Calculated properties

Calculations on CoAg$_5$ (P4/mmm, no. 123) with DFT (PBEsol) yield a density of electronic states g(E) within roughly 0.4 eV on either side of the Fermi level of 0.656 states/eV per atom, a polycrystalline shear modulus in the Voigt-Reuss-Hill approximation of 40.47 GPa, a Young's modulus (Voigt–Reuss–Hill average) of 110.0 GPa, a single-crystal elastic constant C11 of 202.3 GPa, a single-crystal elastic constant C12 of 75.48 GPa and a single-crystal elastic constant C13 of 115.6 GPa. With DFT (r2SCAN), we obtain for ordered AlAs$_{0.2}$Sb$_{0.8}$ (R3m, no. 160) ((0001) biaxial strain, ε = -1.6%) a computed energy gap of 0.88 eV. Calculations on Sc$_2$Cu$_2$STe$_3$ (C2, no. 5) with PBEsol0+SOC yield a computed direct gap E$_g$,dir of 1.531 eV. Calculations on Ca$_2$GeSe$_3$ (P$\bar{3}$m1, no. 164) with OFR2 yield a ΔE$_f$ of -1.45 eV per atom. With WC+SOC, we obtain for CoV (Pm$\bar{3}$m, no. 221) a density of electronic states g(E) within roughly 0.2 eV on either side of the Fermi level of 1.064 states/eV per atom, an average v$_F$ of 2.491 10⁵ m/s and a maximum local spin moment of 1.224 μ_B. With SevenNet-0 (machine-learned potential), we obtain for AlGaInN$_3$ (Cm, no. 8) (remark: without LO-TO splitting) a highest Γ-point phonon frequency of 660 1/cm. Calculations on LaAuZnSb2 (P3m1) with rVV10 yield a volume of 28.7 Å^3/atom. With HISS, we obtain for MoFr$_2$OBr$_5$ (I4mm, no. 107) (remark: without LO-TO splitting) a highest Γ-point phonon frequency of 1059 1/cm. Calculations on MnPtTe$_4$ (P2/m, no. 10) with rVV10 (remark: not the ground state) yield a density of electronic states g(E) within roughly 0.2 eV on either side of the Fermi level of 0.557 states/eV per atom, a spin polarisation near the Fermi level of -13.67 % and a maximum local spin moment of 3.101 μ_B. Calculations on CuPdIrTi (F$\bar{4}$3m, no. 216) with vdW-DF2 yield a volume of 15.5 Å^3/atom. With DFT (r2SCAN), we obtain for ZnLiCsF$_6$ (P312, no. 149) (+1.5% [11$\bar{2}$0]/[1$\bar{1}$00] shear strain) an average distance from each atom to its closest neighbor of 2.009 angstrom, a shortest Zn–neighbor distance in the first coordination shell of 1.883 angstrom and a longest Zn–X distance (X = first-shell neighbor) of 1.894 angstrom. With HSE06+D3(BJ), we obtain for AlSe (R$\bar{3}$m, no. 166) a ΔE$_f$ of -0.78 eV per atom. With hybrid DFT (HSE06), we obtain for NbSrP$_2$O$_8$ (C2/m, no. 12) a density of electronic states g(E) within roughly 0.4 eV on either side of the Fermi level of 0.174 states/eV per atom. With DFT (PBEsol), we obtain for YSc$_6$N$_7$ (I4/mmm, no. 139) a volume of 11.6 Å^3/atom. Calculations on Al2CO (P-4m2) (+2% biaxial strain in the (001) plane) with DFT (r2SCAN) yield an out-of-plane strain ε$_⊥$ for the (001) orientation of -2.873 %. Calculations on Mo$_3$Ta$_4$ (P6/mmm, no. 191) with hybrid DFT (HSE06) yield a single-crystal elastic constant C33 of 365.0 GPa, a single-crystal elastic constant C44 of 46.43 GPa, a Poisson's ratio (Voigt–Reuss–Hill average) of 0.360, an aggregate compressional wave velocity V$_P$ of 4.864 km s⁻¹, a v$_t$ (polycrystal) of 2.276 km s⁻¹ and a Debye characteristic temperature from elastic data of 294.6 K. Calculations on ZrTiSnS6 (P3m1) with PET-OMAD-S+D3(BJ) (machine-learned potential) yield a bulk modulus K of 50 GPa. Calculations on Al$_2$CuNi$_3$ (P4/mmm, no. 123) with DFT (PBEsol) yield a density of electronic states g(E) within roughly 0.2 eV on either side of the Fermi level of 0.516 states/eV per atom, a single-crystal elastic constant C11 of 179.4 GPa, a single-crystal elastic constant C12 of 187.1 GPa, a single-crystal elastic constant C13 of 170.0 GPa, a single-crystal elastic constant C33 of 216.9 GPa and a single-crystal elastic constant C44 of 127.5 GPa. Calculations on TiNa$_2$O$_3$ (Imm2, no. 44) with DFT (PBEsol) yield a static k value of 13.1. Calculations on PtBaP$_2$ (P2/m, no. 10) with DFT (PBEsol) yield a ΔE$_f$ of -0.95 eV per atom. With GLLB-SC, we obtain for PtCa$_2$Se (P4/mmm, no. 123) a hole conductivity effective mass (directional harmonic mean) of 0.602 m₀. With PET-OMat-S (machine-learned potential), we obtain for Ru$_3$WN$_4$ (Cmm2, no. 35) a frequency of the lowest Γ-point optical mode (negative values denote imaginary frequencies) of 47.03 1/cm. With hybrid DFT (HSE06), we obtain for SrAu2Zn2 (I4/mmm) (remark: doubtful: it includes the strain energy of another functional's geometry) a ΔE$_f$ of -0.49 eV per atom. With DFT (PBEsol), we obtain for ordered Mg$_{0.4}$Zn$_{0.6}$Se (R3m, no. 160) a CBM effective mass of 0.12 m₀.